{"compound": "Zr2Se3S", "space_group": "Cm", "method": "PBE+D3(BJ)", "mean distance from the Zr site to its 6 nearest neighbours [Å]": 2.654}
{"compound": "monoclinic WZrSi2O8", "space_group": "Pm, No. 6", "method": "GGA-PBE", "mean distance from the Zr site to its 6 nearest neighbours [Å]": 2.118}
{"compound": "monoclinic ZrTiSe3Te", "space_group": "P21/m, No. 11", "method": "rev-vdW-DF2", "mean distance from the Zr site to its 6 nearest neighbours [Å]": 2.776}
{"compound": "monoclinic HfZr3C4", "space_group": "C2/m, No. 12", "method": "r²SCAN", "mean distance from the Zr site to its 6 nearest neighbours [Å]": 2.352}
{"compound": "ZrSi3O8", "space_group": "C2/m", "method": "GGA-PBE", "mean distance from the Zr site to its 6 nearest neighbours [Å]": 2.068}
{"compound": "monoclinic ZrNb3C2N2", "space_group": "Pm, No. 6", "method": "r²SCAN", "mean distance from the Zr site to its 6 nearest neighbours [Å]": 2.317}
{"compound": "monoclinic CsRbZrBr3I3", "space_group": "C2, No. 5", "method": "GGA-PBEsol", "mean distance from the Zr site to its 6 nearest neighbours [Å]": 2.736}
{"compound": "monoclinic ZrNb2MoN4", "space_group": "P2/m, No. 10", "method": "GGA-PBEsol", "mean distance from the Zr site to its 6 nearest neighbours [Å]": 2.271}
{"compound": "monoclinic ZrTaC2", "space_group": "P2/m, No. 10", "method": "GGA-PBE", "mean distance from the Zr site to its 6 nearest neighbours [Å]": 2.322}
{"compound": "monoclinic HfZrO4", "space_group": "C2/m, No. 12", "method": "GGA-PBE", "mean distance from the Zr site to its 6 nearest neighbours [Å]": 2.111}
{"compound": "ZrSnS4", "space_group": "C2/m", "method": "PBE+D3(BJ)", "mean distance from the Zr site to its 6 nearest neighbours [Å]": 2.574}
{"compound": "ZrMoCl4", "space_group": "P2/m", "method": "rev-vdW-DF2", "mean distance from the Zr site to its 6 nearest neighbours [Å]": 2.581}
{"compound": "monoclinic CrZrCN", "space_group": "Cm, No. 8", "method": "GGA-PBEsol", "mean distance from the Zr site to its 6 nearest neighbours [Å]": 2.247}
{"compound": "monoclinic ZrCl4", "space_group": "P2/c, No. 13", "method": "PBE+D3(BJ)", "mean distance from the Zr site to its 6 nearest neighbours [Å]": 2.501}
{"compound": "monoclinic ZrSiO4", "space_group": "P21/c, No. 14", "method": "GGA-PBEsol", "mean distance from the Zr site to its 6 nearest neighbours [Å]": 2.086}
{"compound": "monoclinic Ta4WZr2C7", "space_group": "Cm, No. 8", "method": "r²SCAN", "mean distance from the Zr site to its 6 nearest neighbours [Å]": 2.309}